Si(111), with one OH on each top Si atom, recoil ejection of H from the surface, momentum imparted along the outward normal to H lying 0.01 Å below the uppermost atom and held to the surface by 1 H-O bond, 1.15 nm² surface cell at 0 K by r2SCAN molecular dynamics (remark: this method missed its lab check on differences between elements' cohesive energies; from the kinematics of one elastic head-on hit from behind, so not a sputtering threshold) => minimum He ion energy to give the threshold recoil 8.17 eV, minimum Ne ion energy to give the threshold recoil 29.0 eV, minimum Ar ion energy to give the threshold recoil 54.7 eV, minimum Kr ion energy to give the threshold recoil 112 eV, minimum Xe ion energy to give the threshold recoil 174 eV, minimum electron energy to give the threshold recoil 2.41 keV
clean Cu(111) surface after addition of 1.5 F/nm², recoil ejection of F from the surface, momentum imparted along the outward normal to the topmost atom, F, held to the surface by 3 F-Cu bonds, 0.66 nm² surface cell at 0 K by r2SCAN molecular dynamics (remark: this method missed its lab check on differences between elements' cohesive energies; may be off, as the trajectory didn't conserve energy well; the fragment may still share charge with the slab where its flight was stopped; from the kinematics of one elastic head-on hit from behind, so not a sputtering threshold) => minimum He ion energy to give the threshold recoil 7.40 eV, minimum Ne ion energy to give the threshold recoil 4.26 eV, minimum Ar ion energy to give the threshold recoil 4.87 eV, minimum Kr ion energy to give the threshold recoil 7.06 eV, minimum Xe ion energy to give the threshold recoil 9.63 eV, minimum electron energy to give the threshold recoil 35.6 keV
clean TiN(100), recoil ejection of N from the surface, kick 50° from the outward normal at a random open azimuth to the N atom, which has 5 N-Ti bonds to the surface and is outermost, 0.71 nm² cell at 0 K by r2SCAN molecular dynamics (remark: not checked against measurements; it probably has to squeeze past another atom; from the kinematics of one elastic head-on hit from behind, so not a sputtering threshold) => minimum He ion energy to give the threshold recoil 17.3 eV, minimum Ne ion energy to give the threshold recoil 12.4 eV, minimum Ar ion energy to give the threshold recoil 15.6 eV, minimum Kr ion energy to give the threshold recoil 24.4 eV, minimum Xe ion energy to give the threshold recoil 34.3 eV, minimum electron energy to give the threshold recoil 71.3 keV